Calculated properties

With r2SCAN+rVV10, we obtain for cuprite cuprous oxide a magnetic moment per atom of 0.0 μB/atom.
Calculations on Mn5Fe2O8 (space group I-4m2) with r2SCAN+U yield a magnetic moment per atom of 0.3 μB/atom.
Calculations on PbCdTi₂O₆ (space group P3̄) with DFT (r2SCAN) yield a magnetic moment per atom of 0.0 μB/atom.
With DFT-PBE, we obtain for beta-MgPd₃ (space group Pm3̄m) a magnetic moment per atom of 0.0 μB/atom.
Calculations on cesium tetraiodoaluminate (CsAlI₄) (space group P2₁2₁2₁) with DFT (r2SCAN) yield a magnetic moment per atom of 0.0 μB/atom.
Calculations on LiLuSn (space group P6₃mc) with DFT (r2SCAN) yield a magnetic moment per atom of 0.0 μB/atom.
Calculations on CsAgClF₂ (space group I4/mcm) with DFT (r2SCAN) yield a magnetic moment per atom of 0.0 μB/atom.
Calculations on Na₃GaP₂ (space group Ibam) with r2SCAN+rVV10 yield a magnetic moment per atom of 0.0 μB/atom.
Calculations on cubic perovskite LiEuH₃ with hybrid DFT (HSE06) yield a magnetic moment per atom of 1.4 μB/atom.
Calculations on barium zirconium borate (BaZr(BO₃)₂) (space group R3̄c) with hybrid DFT (HSE06) yield a magnetic moment per atom of 0.0 μB/atom.
Calculations on hexagonal FeInO3 (space group P63/mmc) with hybrid DFT (HSE06) yield a magnetic moment per atom of 0.0 μB/atom.
Calculations on antiperovskite MgNi₃C with DFT-PBEsol yield a magnetic moment per atom of 0.0 μB/atom.
With DFT (r2SCAN), we obtain for β-sodium aluminate a magnetic moment per atom of 0.0 μB/atom.
With DFT-PBE, we obtain for Zr₂BBr₂ (space group P3̄m1) a magnetic moment per atom of 0.0 μB/atom.
Calculations on CuSb (space group P63/mmc) with r2SCAN+rVV10 yield a magnetic moment per atom of 0.0 μB/atom.
With DFT (r2SCAN), we obtain for RuP₄H₄ (space group C222₁) a magnetic moment per atom of 0.0 μB/atom.
Calculations on AgMn₂FeTe₄ (space group P4̄m2) with DFT (r2SCAN) yield a magnetic moment per atom of 0.6 μB/atom.
Calculations on CaFeO₂Br (space group C2/m) with r2SCAN+U yield a magnetic moment per atom of 0.0 μB/atom.
With DFT (r2SCAN), we obtain for Sr₂CoMnO₆ (space group I4/mmm) a magnetic moment per atom of 0.8 μB/atom.
Calculations on RbMnCl4 (space group R-3) with r2SCAN+U+rVV10 yield a magnetic moment per atom of 0.7 μB/atom.
With HSEsol, we obtain for AgBrCl (space group C2/m) a magnetic moment per atom of 0.0 μB/atom.
Calculations on Al₃PSe₃ (space group Cc) with DFT (r2SCAN) yield a magnetic moment per atom of 0.0 μB/atom.
With PBE+U, we obtain for iron(II) fluoride (FeF₂) (space group C2/m) a magnetic moment per atom of 0.4 μB/atom. Measurements on FeF2 (amorphous) find a saturation moment per atom of 1.3 μB (film, approximate; saturated at high field, below 21 K, magnetization).
Calculations on Y₂RuGa₆ (space group Fm3̄m) with rev-vdW-DF2 yield a magnetic moment per atom of 0.0 μB/atom.